crystal & symmetry & theory & electron mean free path λ at 300 K (r2SCAN) [nm] \\
\hline
Li$_4$Mg$_2$GaAl & No. 115 & phonons alone in r2SCAN, at 300 K & 14.7 \\
DyAlB$_4$ & No. 191 & phonons alone in r2SCAN, at 300 K & 9.7 \\